{"compound": "Pt₂RuV", "space_group": "Pmmn", "method": "r²SCAN", "mean spins by Hirshfeld partitioning (V) [μB]": 0.75}
{"compound": "Co₂NbSc₂", "space_group": "Immm", "method": "r²SCAN", "remark": "The state that began with all its spins parallel has moments of quite other sizes, and lies 1.9 meV per spin above this order in r2SCAN, which is far less than in the model. So its spins don't follow the model, and none of these values can be relied on", "mean spins by Hirshfeld partitioning (Co) [μB]": 0.55}